First-principles data

r2SCAN meta-GGA gives Sb_{Hf} in HfZrO4 (space group Pc) (net magnetization 1 μB (q = -4), 0 μB (q = -5)) (remark: one charge is never the lowest (negative U); the same atoms are lower as another defect; an unsure charge correction; the host also self-traps holes; such values missed their lab check) an emission width at 0 K (hole capture at charge -5) of 0.43 eV.

HISS gives the Mg_{C}-H_{i} complex in diamond (C) (net magnetization 2 μB (q = +1), 1 μB (q = 0)) (remark: such values missed their lab check) an emission width at 0 K (electron capture at charge +1) of 0.29 eV and an emission width at 0 K (hole capture at charge 0) of 0.16 eV.

DD-r2SCAN predicts that Os_{Ti} in rutile (TiO2) (net magnetization 2 μB (q = +2), 3 μB (q = +1)) (remark: depends on the cell's size; such values missed their lab check) has an emission width at 0 K (electron capture at charge +2) of 0.53 eV.

r2SCAN meta-GGA predicts that the Mg_{Si}-C_{i} complex in 4H-SiC (space group P63mc) (at the k site of the Si sublattice, magnetization 1 μB (charge state +1) and 0 μB (charge state 0), metastable geometry in charge state 0) (remark: it has rearranged away from the named sites; such values missed their lab check) has an emission width at 0 K (electron capture at charge +1) of 0.41 eV.

r2SCAN meta-GGA gives Ti on Al's site in rhombohedral LaAlO3 (space group R-3c) (net spin 0 μB at charge +1 and 1 μB at charge 0) (remark: such values missed their lab check) an emission width at 0 K (hole capture at charge 0) of 0.52 eV.

HISS gives Re_{Ti} in tetragonal SrTiO3 (net magnetization 1 μB (q = +2), 2 μB (q = +1)) (remark: depends on the cell's size; may include a distortion of the host itself; such values missed their lab check) an emission width at 0 K (hole capture at charge +1) of 0.61 eV.

DD-r2SCAN gives the Ge_{Si}-N_{i} complex in Si (net magnetization 0 μB (q = +1), 1 μB (q = 0)) (remark: such values missed their lab check) an emission width at 0 K (hole capture at charge 0) of 0.12 eV.

r2SCAN meta-GGA predicts that Ir on Ga's site in beta-Ga2O3 (space group C2/m) (on the Ga site with 6 O neighbours at a mean 2.00 Å, net spin 1 μB at charge +1 and 0 μB at charge 0) (remark: the host also self-traps holes; such values missed their lab check) has an emission width at 0 K (hole capture at charge 0) of 0.49 eV.